Computed values

| compound | case | method | remark | log10(net TOF / s⁻¹) at 150 °C, without competing reactions | log10(net TOF / s⁻¹) at 250 °C, without competing reactions | log10(net TOF / s⁻¹) at 350 °C, without competing reactions | log10(net TOF / s⁻¹) at 450 °C, without competing reactions |
|---|---|---|---|---|---|---|---|
| a-SiO₂ (4.1 OH/nm²) | reaction O-H* + HfCp2Cl2 → O-Hf(C5H5)Cl2* + CpH (HfCp2Cl2 = dichlorobis(cyclopentadienyl)hafnium), in-plane cell area 1.45 nm², pressure of the gas 10 Pa | transition-state theory on r2SCAN+rVV10 | this method missed its lab check on sticking probabilities; a higher saddle may lie on the way; includes a surface proton's move; one patch of a glass that a learned potential made; the adsorbed and transition states count from slightly different forms of the surface; the slab has a lower form; with estimated vibrations | -3.8 | -3.4 | -3.4 | -3.3 |